Calculations on the etch step (*O)3Si(OH) + HF(g) + HF(g) → (*O)2SiF(OH) + *OH + HF(g) (HF breaking the Si-O back bond, with a second HF as the proton's relay) on amorphous SiO₂ with a surface concentration of 1.4 free –OH sites/nm² (initial coordination shell of the reacting Si: 4 O at 1.62, 1.64, 1.64 and 1.66 Å, scissile bond 1.66 Å, supercell area 1.45 nm²) with r2SCAN+rVV10 (remark: one patch of a glass that a learned potential made; one site of one small amorphous model; the surface is metastable, as it has a lower form) yield a pre-reaction highest occupied energy level of the slab with respect to vacuum of -8.00 eV and an E_LUMO − E_vac of the slab before reaction of -2.21 eV.

With r2SCAN+rVV10, we obtain for initially bare Si(100), with buckled dimers (p(2×2)), after adsorbing 5.1 Cl per nm² (1.18 nm² cell) (remark: this method missed its lab check on level shifts) a slab VBM vs. vacuum of -6.00 eV and a conduction band edge position of the slab vs. vacuum of -4.99 eV.